Computed values

* cubic ZnS, H$_{i}$-Al$_{Zn}$: HSE06 spin magnetic moment in the +2 charge state 0 μ_B, spin magnetic moment in the 0 charge state 0 μ_B
* CaLaTi2O6 (Pmn21), (010) surface, ending in 2 O over Ca: r²SCAN half the trace of the surface stress tensor (tensile positive) 0.4 N/m
* delafossite LuAgO2 (R-3m), (01-12) surface, ending in O over LuAg, from the bulk band edges: HSE06 electron affinity χ 2.59 eV
* MgSiAsP (I212121), Si on Mg's site: r2SCAN with HSE06 band edges emission FWHM at 300 K for hole capture in charge state +1 0.37 eV
* CeSn3 (Pm-3m), (110) surface, ending in half a plane of Sn over CeSn: r²SCAN half the trace of the surface stress tensor (tensile positive) 0.3 N/m
* beta-Si$_3$N$_4$ (P6$_3$/m), B$_{Si}$-B$_{Si}$: HSE06 (remark: the host may rearrange around B_Si–B_Si(+1)) pairing energy (Fermi level at the valence band maximum, positive = bound) 1.68 eV
* TiMoC2 (R-3m), (10-11) surface, ending in half a plane of C over Ti: r²SCAN vacuum work function 4.16 eV
* monoclinic Ga$_2$Ge$_2$O$_7$ (C2/m), (110) face, top layer 2 O, then Ga, from the bulk band edges: r²SCAN E$_{vac}$ − E$_{VBM}$ 8.63 eV
* trigonal Mg$_2$ZnP$_2$ (P3m1), point defect Zn$_{Mg}$, 1a site at x = 0, y = 0, z = 0, growth conditions giving the lowest defect formation energy: r2SCAN with HSE06 band edges defect formation energy ΔH$_D$,q (q = 0, E$_F$ = E$_V$) -0.01 eV
* orthorhombic LiBeN$_2$H$_5$F$_4$ (Pna2$_1$), point defect Cl$_{F}$, 4a position, fractional coordinates 0.2, 0.89, 0.8, equilibrated with the crystal's decomposition phases: r2SCAN with HSE06 band edges defect formation energy ΔH$_D$,q (q = +1, E$_F$ = E$_V$) -1.26 eV, defect formation energy ΔH$_D$,q (q = 0, E$_F$ = E$_V$) 1.01 eV
* LaRuSi (P4/nmm), neutral La vacancy, La-rich: r²SCAN formation energy E$_f$ 2.95 eV
* A-type La$_2$O$_3$, V$_{La}$-N$_{O}$: HSE06 (remark: N_O–v_La(+4) may not be converged) transition level ε(4+/2+) measured from the VBM 1.63 eV, transition level ε(4+/2+) measured down from the CBM 3.68 eV
* ZnB2O4 (C2/c), (100) surface, ending in B over 2 O: r²SCAN computed surface bandgap E$_g$ 5.19 eV
* Co1.5Ir0.5Al9 (P21/c), random alloy: r²SCAN ⟨d$_{NN}$(Co–Al)⟩ 2.45 Å, ⟨d$_{NN}$(Ir–Al)⟩ 2.53 Å
* rhombohedral Al$_3$O$_3$N (R-3m), point defect V$_{N}$, at the defect's most favorable μ limit: r2SCAN with HSE06 band edges (remark: further charges may be stable) ΔH$_f$ (E$_F$ = E$_{VBM}$ + E$_g$/2) 1.18 eV
* polar orthorhombic ZrO$_2$, point defect Mn$_{i}$: r2SCAN with HSE06 band edges (remark: further charges may be stable) number of unpaired electrons per defect of charge +4 3, number of unpaired electrons per defect of charge +1 2, number of unpaired electrons per defect of charge -1 0.00, number of unpaired electrons per defect of charge -2 1
* SrAg2GeSi (I4mm), (101) surface, ending in half a plane of Sr over Ag and Ge and, on the other side, ending in half a plane of Sr over Ag and Si: r²SCAN avg. surface energy γ$_s$ 0.95 J m⁻², average of the principal surface stresses (mean of both faces, tension positive) 0.5 N/m
* Bi2W2O9 (Pbcn), interstitial O, in the growth that favours it most: r2SCAN with HSE06 band edges (remark: further charges may be stable) ΔH$_f$ (E$_F$ = E$_{VBM}$ + E$_g$/2) 2.77 eV
* cubic Ba$_2$AlNbO$_6$ (Fm-3m), point defect N$_{O}$: DD-RSH-CAM transition level ε(+/0) measured from the VBM 2.30 eV, transition level ε(+/0) measured down from the CBM 3.26 eV, transition level ε(0/-) measured from the VBM 2.37 eV, transition level ε(0/-) measured down from the CBM 3.19 eV
* beta-Ga$_2$O$_3$, Zn$_{Ga}$-Be$_{Ga}$: PBE0 (remark: the host may rearrange around Be_Ga–Zn_Ga(+2); the host may rearrange around Be_Ga–Zn_Ga(+1)) transition level ε(2+/+) measured from the VBM 0.81 eV
* tetragonal MgCdTe$_2$ (I-42d), point defect V$_{Te}$: r2SCAN+rVV10 with HSE06 band edges (remark: further charges may be stable) transition level ε(2+/0) measured from the VBM 1.09 eV, transition level ε(2+/0) measured down from the CBM 1.36 eV, transition level ε(0/2-) measured from the VBM 2.15 eV, transition level ε(0/2-) measured down from the CBM 0.30 eV
* orthorhombic K$_2$PO$_3$F (Pnma), (001) face, top layer O (out of OF), then F (out of OF), K, P, 2 O, K, K, 2 O, P, K, OF, OF and K: r²SCAN computed surface bandgap E$_g$ 4.50 eV
* monoclinic ZnC$_4$N$_2$S$_4$O$_8$F$_{12}$ (P2$_1$/c), (10-1) face, top layer F (out of OF), then F (out of NF), C, F, O, SF, O, N (out of NF), CF, O (out of OF), F, O, S, Zn, S, O, F, OF, CF, NF, C, O, F, SF, O, O, SF, F, O, C, NF, CF, OF and F, from the bulk band edges: r2SCAN+rVV10 E$_{vac}$ − E$_{VBM}$ 8.21 eV
* monoclinic Ti(CO$_3$)$_2$ (P2$_1$/c), (001) face, top layer a half-occupied layer of O, then Ti, from the bulk band edges: r²SCAN E$_{vac}$ − E$_{VBM}$ 8.99 eV